We ran PET-MAD-S 1.6 (machine-learned potential) on Y₂ScGaN (P4/mmm, #123) and found that its modulus of rigidity (Hill average) is 59.65 GPa, its VRH-averaged elastic modulus E is 144.7 GPa, its elastic constant C11 is 160.0 GPa, its elastic constant C12 is 34.22 GPa, its elastic constant C13 is 49.85 GPa and its elastic constant C33 is 171.4 GPa.
We ran PBEsol on Mg₂YNbO₆ (R3, #146) and found that its modulus of rigidity (Hill average) is 73.20 GPa, its VRH-averaged elastic modulus E is 187.3 GPa, its elastic constant C11 is 262.0 GPa, its elastic constant C12 is 115.7 GPa and its elastic constant C13 is 79.95 GPa.